We ran DFT (r2SCAN) on HfZr2Ti3H6 (Pm) (remark: doubtful: it includes the strain energy of another functional's geometry) and found that its formation energy referenced to the Pm phases of ZrTiH2 and HfTiH2 is 1.344 meV per atom.